According to PBE, LaScAl$_{2}$O$_{6}$ (I$\bar{4}$2m) (in the unit cell of LaYAl$_{2}$O$_{6}$) has a calculated minimum direct band gap of 2.989 eV. According to HSE06@PBE, an atomically thin sheet of PtSe$_{2}$ (in the unit cell of HfSe$_{2}$) has a calculated minimum direct band gap of 1.940 eV. According to optB88-vdW, CuInSe$_{2}$ (P$\bar{4}$m2) (+1% uniaxial deformation along [001]) has a lowest zone-centre optic mode frequency (negative when imaginary) of 47.55 cm⁻¹. According to PBEsol, Sr$_{2}$BiTaO$_{6}$ (R$\bar{3}$) has a calculated VBM–CBM gap of 2.3 eV. According to PET-MAD-S 1.6 (machine-learned potential), Hf4AlN3 (P63/mmc) has a lowest zone-centre optic mode frequency (negative when imaginary) of 39.59 cm⁻¹. At the WC level, Pt7Si4 (P-6m2) shows a density of electronic states g(E) within roughly 0.4 eV on either side of the Fermi level of 0.397 states/eV per atom. At the SevenNet-l3i5 (machine-learned potential) level, LaYNb$_{2}$O$_{8}$ (C2) shows a lowest zone-centre optic mode frequency (negative when imaginary) of 104.9 cm⁻¹. According to PBEsol, HfTi$_{3}$O$_{8}$ (C222) (+0.75% uniaxial deformation along [100]) has a strain energy E$_{s}$ of 0.310 meV per atom and an axial stress under uniaxial loading (tensile positive) of 1.175 GPa. According to LDA, AlBN$_{2}$ (Pmma) has a conduction-band effective mass of 0.53 m₀. According to LDA, NbMoSe$_{2}$S$_{2}$ (P$\bar{6}$m2) has a formation energy of -1.0 eV per atom. According to r²SCAN, MgCd$_{2}$ZnSe$_{4}$ (Amm2) has a calculated minimum direct band gap of 1.601 eV. According to PBEsol, Al4As3Sb (Cm) (+1% biaxial strain in the (010) plane, other dimensions held) has a directional harmonic mean hole mass ⟨1/m$_{h}$*⟩⁻¹ of 0.196 m₀. At the PBEsol level, La$_{2}$GaAlO$_{6}$ (P4/mcc) shows a formation energy of -3.1 eV per atom. According to PET-OMAD-S (machine-learned potential), Cd2TeS (P-4m2) has a volume of 29 A^3/atom. At the LDA level, Mo2 Re1 S6 (Cm) shows a density of electronic states g(E) within roughly 0.2 eV on either side of the Fermi level of 0.473 states/eV per atom. At the PBE+D3(BJ) level, MoSSe (P63mc) shows an a-axis length of 3.212 Å, a lattice constant c of 12.37 Å, a density of 6.222 g/cm^3 and a mean distance to the closest neighbouring atom of 2.444 Å. At the Tersoff (force field) level, GeSi2 (C2/m) (-3% biaxial strain in the (001) plane) shows a lowest zone-centre optic mode frequency (negative when imaginary) of 152.8 cm⁻¹. At the LDA level, Rb2Na2PBr (P4mm) shows a volume of 30 A^3/atom. According to LDA, galena (PbS) (Fm-3m) (+1.5% uniaxial strain along [001], other dimensions held) has a strain energy E$_{s}$ of 2.726 meV per atom and an axial stress under uniaxial loading (tensile positive) of 2.292 GPa. At the PW91 level, CuO (P42/mmc) shows a density of electronic states g(E) within roughly 0.2 eV on either side of the Fermi level of 0.555 states/eV per atom and an average v$_{F}$ of 2.976 10⁵ m/s. At the PBEsol level, YHg (Pm$\bar{3}$m) (remark: doubtful: the average over energy may be far from the value at the Fermi level itself, and can even change the other way) shows a density of electronic states g(E) within roughly 0.2 eV on either side of the Fermi level of 1.143 states/eV per atom. According to HSE06, ScSbSe$_{2}$Te (R3m) has a calculated minimum direct band gap of 1.031 eV. At the PET-OMat-S+D3(BJ) (machine-learned potential) level, MgCd3Zn2S6 (P3m1) (-2% biaxial strain in the (0001) plane) shows a volume of 22 A^3/atom. According to mBJ, LaSbSc$_{2}$O$_{6}$ (R32) (under an applied pressure of 16 GPa) has a conduction-band effective mass of 0.44 m₀. At the PBEsol level, WRe2 (Fmmm) shows a volume of 15 A^3/atom. According to PBE+D3(BJ), α-SnO (P4/nmm) (-1.2% biaxial strain parallel to (001)) has an a-axis length of 3.792 Å, a lattice constant c of 4.784 Å, a density of 6.505 g/cm^3, a mean distance to the closest neighbouring atom of 2.232 Å, a minimum first-shell distance around O of 2.232 Å and a longest O bond length in the first coordination shell of 2.232 Å. As measured, unstrained SnO (B10 or B11 type, P4/nmm) has a = 3.8, c = 4.82 Å. As measured, unstrained SnO (tP4, P4/nmm) has a density of 6.45 g/cm³. According to GFN1-xTB (tight binding), Ga$_{3}$PAs$_{2}$ (P3m1) has a lowest zone-centre optic mode frequency (negative when imaginary) of 46.77 cm⁻¹. At the PBE+D3 level, Bi$_{6}$TeSe$_{5}$ (P3m1) (-0.5% biaxial strain parallel to (0001)) shows a volume of 31 A^3/atom. According to PET-OMat-S (machine-learned potential), YSc3In3N7 (I4mm) has a bulk modulus of 168 GPa. According to PET-OMat-S (machine-learned potential), CdZnSSe (P3m1) (under biaxial strain of -2.25% in the (0001) plane, other dimensions fixed) has a strain energy E$_{s}$ of 9.402 meV per atom and an average in-plane stress (σ$_{xx}$ + σ$_{yy}$)/2 (tensile > 0) of -2.829 GPa. According to PBE, rammelsbergite (NiAs2) (Pnnm) (+0.8% biaxial strain in the (001) plane) has a density of electronic states g(E) within roughly 0.2 eV on either side of the Fermi level of 0.425 states/eV per atom, a strain energy E$_{s}$ of 1.237 meV per atom and an average in-plane stress (σ$_{xx}$ + σ$_{yy}$)/2 (tensile > 0) of 1.530 GPa. At the RPBE level, Cr$_{4}$GaInC$_{2}$ (P$\bar{6}$m2) (in the unit cell of Cr$_{4}$GaAlC$_{2}$) shows a density of electronic states g(E) within roughly 0.2 eV on either side of the Fermi level of 0.774 states/eV per atom.